DFT results

With r2SCAN+rVV10 with HSE06 band edges, we obtain for R-3m RbPrSe2(10-14) on R-3m B6P(10-11) (remark: 4f levels left out) a valence offset (film less substrate) of 0.0531 eV and a conduction offset (film less substrate) of -0.635 eV. With r2SCAN+rVV10, we obtain for chalcopyrite-type ZnSnSb₂(110) with a rhombohedral RbDyS₂(101̄4) overlayer a work of separation of 0.402 J/m², a shortest distance across of 2.46 Å and an interface dipole of -1.25 eV. Calculations on face-centered cubic Rh(110) with a tetragonal TaRu(101) overlayer with r2SCAN+rVV10 yield a work of separation of 5.32 J/m², a shortest distance across of 2.41 Å and a contact potential of 0.0553 eV. With r2SCAN+rVV10 with HSE06 band edges, we obtain for the H-phase Ti₂AlN(0001)/hexagonal ScAl₃C₃(0001) interface (remark: this method failed a lab check: a barrier's change between two metals on one substrate) an electron barrier of 0.944 eV and a hole barrier of -0.214 eV. With r2SCAN+rVV10, we obtain for orthorhombic Zn₂SnO₄(100) [spinel (110)] with a cubic C(110) overlayer a shortest distance across of 1.42 Å. Calculations on γ-Ca₂GeO₄(010) with an orthorhombic Ca₂SiO₄(010) overlayer, coincidence cell 2 with r2SCAN+rVV10 yield a work of separation of 2.61 J/m², a shortest distance across of 2.31 Å and an interface dipole of -0.179 eV. Calculations on monolayer MoSi2N4 on As(0001) with r2SCAN+rVV10 yield a unrelaxed work of separation of 0.262 J/m², a spacing of 3.43 Å, a work function of the contact of 4.58 eV and a change of vacuum level on adding the sheet of -0.211 eV. With r2SCAN+rVV10 with HSE06 band edges, we obtain for a film of orthorhombic K₂PtS₂(011) on cubic NaCl(100) a valence offset (film less substrate) of 3.88 eV and a conduction offset (film less substrate) of -0.399 eV. With r2SCAN+rVV10 with HSE06 band edges, we obtain for the BiOBr/ZrS₂ vdW heterojunction (remark: this method failed a lab check: barrier for holes) a hole barrier from the lower sheet into the upper of 0.924 eV. Calculations on I-42m V3S(110) on Imm2 SrSi6N8(100) with r2SCAN+rVV10 (remark: this method failed a lab check: work of separation) yield a work of separation of 2.54 J/m². Calculations on the GaS/MoSTe vdW heterojunction with r2SCAN+rVV10 with HSE06 band edges yield an electron barrier from the lower sheet into the upper of -0.261 eV. Calculations on R-3m KLaO2(10-14) on Ima2 Ca2Al2O5(110) with r2SCAN+rVV10 with HSE06 band edges yield a valence offset (film less substrate) of 0.211 eV and a conduction offset (film less substrate) of 0.0520 eV. With r2SCAN+rVV10 with HSE06 band edges, we obtain for a film of hexagonal BaAgP(0001) on cubic Si(100), coincidence cell 3 a valence offset (film less substrate) of 0.475 eV and a conduction offset (film less substrate) of 0.0942 eV. With r2SCAN+rVV10, we obtain for tetragonal AlInAs₂(100) [zincblende (110)] with an orthorhombic CaB₂O₄(001) overlayer a work of separation of 0.661 J/m², a shortest distance across of 1.81 Å and an interface dipole of -1.19 eV. Calculations on the face-centered cubic Pt(100)/tetragonal Ba₂PbO₄(001) interface with r2SCAN+rVV10 with HSE06 band edges (remark: this method failed a lab check: a barrier's change between two metals on one substrate) yield an electron barrier of -0.0674 eV and a hole barrier of 2.48 eV. Calculations on MgI2 on PbBi2Te4 with r2SCAN+rVV10 yield a binding energy of 10.4 meV/Å², a spacing of 3.78 Å and an interface dipole of -0.118 eV. Calculations on cubic Si(111) with an orthorhombic KAs(010) overlayer, coincidence cell 3 with r2SCAN+rVV10 yield a shortest distance across of 2.39 Å. Calculations on monoclinic Y₂CuAl₃ intermetallic (Cm, #8) with r²SCAN yield a density of 4.40 g/cm³, an energy above competing phases of 32 meV/atom, a cohesive energy of 4.32 eV/atom and a states at Fermi level of 0.48 per eV per atom. With r2SCAN+rVV10, we obtain for cubic LaZn(110) with a tetragonal Sn(110) overlayer, coincidence cell 2 a work of separation of 1.86 J/m², a shortest distance across of 2.70 Å and a contact potential of 1.45 eV. With r²SCAN, we obtain for the Sr₅Ge₃/SiGe(100) metal-semiconductor junction an interface energy of -0.116 J/m². Calculations on a film of orthorhombic Sb₂S₃(100) on rhombohedral LaAlO₃(101̄4) with r2SCAN+rVV10 with HSE06 band edges yield a valence offset (film less substrate) of 1.85 eV and a conduction offset (film less substrate) of -1.61 eV. With r²SCAN, we obtain for the (110) surface of LuFe4Ge2 (Pnnm) a surface energy of 1.65 J/m². With r2SCAN+rVV10, we obtain for cubic TiN(100) with a trigonal Ti₂O(0001) overlayer a work of separation of 3.07 J/m², a shortest distance across of 2.04 Å and a contact potential of 1.88 eV. Calculations on tetragonal Li₂CN₂(100) with an orthorhombic SrSn(010) overlayer, coincidence cell 2 with r2SCAN+rVV10 yield a shortest distance across of 2.67 Å and an interface dipole of -0.225 eV.